First-principles data

With r2SCAN+rVV10, we obtain for Fm-3m Al(100) on P-421c Pd4S(110), fit 4 a work per unit area to separate the interface into two free surfaces of 4.60 J m⁻², a shortest distance across the interface of 2.46 Å and a work function difference (Al minus Pd4S) of -0.354 eV.
Calculations on rock-salt LiF(100) on orthorhombic RuP2(101) with r2SCAN+rVV10 yield a work per unit area to separate the interface into two free surfaces of 0.316 J m⁻², a shortest distance across the interface of 3.06 Å and a dipole-induced potential shift at the interface of -0.365 eV.
Calculations on rhombohedral GaF3(10-14) on cubic CuI(110) with r2SCAN+rVV10 yield a work per unit area to separate the interface into two free surfaces of 0.389 J m⁻², a shortest distance across the interface of 2.17 Å and a dipole-induced potential shift at the interface of 1.70 eV.
Calculations on NaCl-type LiH(100) on anti-Ruddlesden-Popper Ca4P2O(001) with r2SCAN+rVV10 yield a work per unit area to separate the interface into two free surfaces of 0.546 J m⁻², a shortest distance across the interface of 2.40 Å and a dipole-induced potential shift at the interface of 0.194 eV.